Calculated properties

Q: What does r2SCAN+U+rVV10 give for NiS$_2$O$_6$F$_2$ (R$\bar{3}$) (remark: the magnetic order is undecided)?
A: The magnetic moment per atom is 0.18 Bohr magnetons per atom.

Q: What does HSE06 give for MoSc$_3$N$_4$ (Pm$\bar{3}$m)?
A: The ΔH$_f$ is -1.64 eV atom⁻¹.

Task: estimate the r2SCAN result for GeV$_4$Te$_8$(210) surface (F$\bar{4}$3m) (remark: perhaps lowered by a distortion).
Answer: surface energy γ 0.34 J m-2

Q: What does r2SCAN+rVV10 give for rock-salt YS (face: (1 1 1), rich: S)?
A: The (111) surface energy γ for the lowest-energy termination at the sulfur-rich limit is 0.83 J m-2 and the work function of the energetically preferred (111) termination in the sulfur-rich limit is 5.15 eV.

Q: What does r2SCAN give for YAsO3 (R3m)?
A: The elastic shear modulus is 22 GPa and the Young's modulus (Y) is 59 GPa.

Task: estimate the r2SCAN result for Ni4GaGe (Pmc21).
Answer: bulk modulus B$_0$ 191 GPa

Q: What does r2SCAN give for Ga$_8$Cd$_3$Ca$_3$ (Immm)?
A: The mass per unit volume is 5.85 g/cc, the ΔE vs. competing phases is 8 meV per atom, the cohesive energy (E$_{coh}$) is 2.70 eV atom⁻¹ and the D(E$_F$) is 0.24 per eV per atom.

Task: estimate the r2SCAN result for SnCdK$_2$Te$_4$ (I$\bar{4}$2m).
Answer: elastic shear modulus 11 GPa and Young's modulus (Y) 28 GPa